P-Cu2WS4, absolute temperature 600 K
functional: r2SCAN+rVV10
lattice thermal conductivity: 3.4 W/(m K)
isotopically pure lattice thermal conductivity: 3.4 W/(m K)
lattice thermal conductivity in 100 nm grains: 2.5 W/(m K)
lattice thermal diffusivity: 1.8 mm²/s
isochoric heat capacity: 1.87 MJ/(m³ K)
heat capacity weighted anharmonic linewidth percent of frequency: 3.9

Ag3TaTe4 in P-43m, at 600 K
functional: r2SCAN+rVV10
lattice thermal conductivity: 0.99 W/(m K)
isotopically pure lattice thermal conductivity: 0.99 W/(m K)
lattice thermal conductivity in 100 nm grains: 0.64 W/(m K)
lattice thermal diffusivity: 0.78 mm²/s
isochoric heat capacity: 1.28 MJ/(m³ K)
heat capacity weighted anharmonic linewidth percent of frequency: 5.8

La3MnGaSe7 in P6_3, #173, absolute temperature 300 K
functional: r2SCAN+rVV10
lattice thermal conductivity: 1.2 W/(m K)
isotopically pure lattice thermal conductivity: 1.2 W/(m K)
lattice thermal conductivity in 100 nm grains: 0.89 W/(m K)
lattice thermal diffusivity: 0.76 mm²/s
isochoric heat capacity: 1.56 MJ/(m³ K)
heat capacity weighted anharmonic linewidth percent of frequency: 2.1

Gd2WO6 in P2_12_12_1, #19, absolute temperature 300 K
functional: r²SCAN
lattice thermal conductivity: 3.1 W/(m K)
isotopically pure lattice thermal conductivity: 3.1 W/(m K)
lattice thermal conductivity in 100 nm grains: 2.1 W/(m K)
lattice thermal diffusivity: 1.3 mm²/s
isochoric heat capacity: 2.39 MJ/(m³ K)
heat capacity weighted anharmonic linewidth percent of frequency: 2.4